Simulation summary

Compound; Method; Result
orthorhombic Ni2Si(100) on SiO2(110) (I-42d); r²SCAN+rVV10; minimum interfacial distance 1.68 Å
cubic ZnSe2(100) on cubic Si(100); r²SCAN+rVV10; "minimum interfacial distance 2.25 Å; interfacial dipole -0.243 eV"
monoclinic MgWO4(010) on trigonal SiO2(10-11), fit 2; r²SCAN+rVV10; minimum interfacial distance 1.68 Å
cubic PaAs(100) on cubic BaO(100); r²SCAN+rVV10; "minimum interfacial distance 2.21 Å; interfacial dipole 2.68 eV"
orthorhombic Cu3Ge(100) on trigonal Rb2PtC2(11-20); r²SCAN+rVV10; "minimum interfacial distance 2.28 Å; interfacial dipole 2.90 eV"
cubic Ir2P(110) on cubic RbCaF3(110), fit 2; r²SCAN+rVV10; "minimum interfacial distance 2.18 Å; interfacial dipole 0.786 eV"
Im-3m Nb(110) on Pnma LaLuO3(100); r²SCAN+rVV10; "minimum interfacial distance 2.17 Å; interfacial dipole 2.60 eV"
cubic InAs(100) on orthorhombic Sr2In2O5(100); r²SCAN+rVV10; "minimum interfacial distance 2.02 Å; interfacial dipole -0.118 eV"
cubic FeNi3(100) on tetragonal BaHI(001); r²SCAN+rVV10; "minimum interfacial distance 2.74 Å; interfacial dipole 1.06 eV"
orthorhombic NiB(010) on cubic ScPdSb(100); r²SCAN+rVV10; "minimum interfacial distance 2.10 Å; interfacial dipole 1.26 eV"
P63/mmc Re(0001) on F-43m VFeSb(110); r²SCAN+rVV10; "minimum interfacial distance 2.48 Å; interfacial dipole 1.15 eV"
cubic Au(100) on cubic SnTe(100), fit 4; r²SCAN+rVV10; "minimum interfacial distance 2.68 Å; interfacial dipole 0.819 eV"
Fm-3m Cu(100) on R-3c NdAlO3(11-20); r²SCAN+rVV10; "minimum interfacial distance 1.94 Å; interfacial dipole 0.530 eV"
cubic Ir(100) on cubic Li3NbO4(100); r²SCAN+rVV10; "minimum interfacial distance 2.18 Å; interfacial dipole 1.90 eV"
cubic NdS(100) on hexagonal KSnAs(10-10); r²SCAN+rVV10; "minimum interfacial distance 3.15 Å; interfacial dipole -0.553 eV"
cubic MgPd(100) on tetragonal ScPO4(110); r²SCAN+rVV10; "minimum interfacial distance 2.05 Å; interfacial dipole -0.661 eV"
Fm-3m AcH2(110) on P-3m1 MgAl2C2(0001); r²SCAN+rVV10; "minimum interfacial distance 1.86 Å; interfacial dipole -1.15 eV"
tetragonal TiAl3(112) on HfO2(210) (Pca2_1); r²SCAN+rVV10; "minimum interfacial distance 1.93 Å; interfacial dipole 0.490 eV"
Pm-3m Ni3Ge(100) on P21/c Bi2O3(10-1); r²SCAN+rVV10; "minimum interfacial distance 1.87 Å; interfacial dipole 1.64 eV"
hexagonal Be(0001) on cubic SiC2N4(111); r²SCAN+rVV10; "minimum interfacial distance 1.76 Å; interfacial dipole 1.13 eV"
cubic K2PtCl6(111) on cubic Si(111); r²SCAN+rVV10; minimum interfacial distance 2.12 Å
tetragonal ZrSiS(001) on rhombohedral Ge4As2Te7(0001); r²SCAN+rVV10; "minimum interfacial distance 3.59 Å; interfacial dipole 0.251 eV"
cubic MgRh2O4(100) on orthorhombic Ba2In2O5(100); r²SCAN+rVV10; "minimum interfacial distance 1.90 Å; interfacial dipole 0.750 eV"
cubic ZrRu(110) on cubic RuSi(110); r²SCAN+rVV10; "minimum interfacial distance 2.27 Å; interfacial dipole -1.01 eV"
cubic Ta(110) on monoclinic Zn2V2O7(110); r²SCAN+rVV10; "minimum interfacial distance 2.01 Å; interfacial dipole -0.0465 eV"
cubic Pd(100) on tetragonal Ba2SnO4(001); r²SCAN+rVV10; "minimum interfacial distance 2.24 Å; interfacial dipole 2.83 eV"
rhombohedral PtCoO2(0001) on hexagonal AlN(11-20); r²SCAN+rVV10; "minimum interfacial distance 2.09 Å; interfacial dipole 0.208 eV"
monoclinic Nb2Se3(10-1) on cubic Bi12GeO20(100); r²SCAN+rVV10; "minimum interfacial distance 2.09 Å; interfacial dipole 0.734 eV"
cubic ZrN(100) on orthorhombic ZrSi2(010); r²SCAN+rVV10; "minimum interfacial distance 2.83 Å; Φ(ZrN) − Φ(ZrSi2) -3.32 eV"
cubic HfIr3(110) on rhombohedral AlF3(10-14); r²SCAN+rVV10; "minimum interfacial distance 2.06 Å; interfacial dipole -2.11 eV"
cubic Cu(110) on rhombohedral KHoS2(10-14), fit 2; r²SCAN+rVV10; "minimum interfacial distance 2.28 Å; interfacial dipole 1.60 eV"
cubic Nb(100) on tetragonal ThSiO4(110), fit 3; r²SCAN+rVV10; "minimum interfacial distance 2.14 Å; interfacial dipole 0.493 eV"